Calculated properties

a C vacancy near the interface of SiO2 on 4H-SiC(1-100), 0.2 Å into the 4H-SiC from interface 1, at a site bonded to 1 O + 3 Si by r²SCAN (remark: one site in one model; shallow levels aren't counted; the defect moves or rebonds away from this site; its rebonding leaves an atom further out short of a bond) => lowest-formation-energy charge state with the Fermi level at the valence band edge of 4H-SiC 1 e, defect charge state with the Fermi level at the conduction band edge of 4H-SiC 0.00 e